Task: estimate the DFT-r2SCAN result for Ti20Si12C (P2/m, monoclinic).
Answer: nearest-neighbour Ti–C distance 2.17 Å, nearest-neighbour Ti–Si distance 2.56 Å and nearest-neighbour Ti–Ti distance 2.56 Å

Q: What does DFT-r2SCAN give for SnP2N4 (Cmm2, orthorhombic)?
A: The nearest-neighbour P–N distance is 1.57 Å and the nearest-neighbour Sn–N distance is 2.23 Å.

Q: What does r2SCAN+rVV10 give for BaBi4O6Br2 (I4/mmm)?
A: The nearest-neighbour Bi–O distance is 2.19 Å, the nearest-neighbour Ba–O distance is 2.70 Å and the nearest-neighbour Bi–Br distance is 3.20 Å.

Q: What does r2SCAN+rVV10 give for BaPd2P (I4_1/amd, tetragonal)?
A: The nearest-neighbour Pd–P distance is 2.32 Å and the nearest-neighbour Ba–Pd distance is 3.46 Å.

Q: What does DFT-r2SCAN give for YTi2In4 (I4/mmm, tetragonal)?
A: The nearest-neighbour Ti–Ti distance is 2.91 Å, the nearest-neighbour In–In distance is 2.92 Å and the nearest-neighbour Y–In distance is 3.07 Å.

Q: What does DFT-r2SCAN give for CaLa2Cu3 (P4/mmm, tetragonal)?
A: The nearest-neighbour La–Cu distance is 3.09 Å and the nearest-neighbour Ca–Cu distance is 3.15 Å.

Q: What does DFT-r2SCAN give for Y3Co2Ge4 (C2/m)?
A: The nearest-neighbour Co–Ge distance is 2.24 Å, the nearest-neighbour Y–Co distance is 3.01 Å and the nearest-neighbour Y–Ge distance is 3.01 Å.

Task: estimate the DFT-r2SCAN result for HfCoZn3 (P2_1/m, monoclinic).
Answer: nearest-neighbour Co–Zn distance 2.46 Å and nearest-neighbour Hf–Co distance 2.51 Å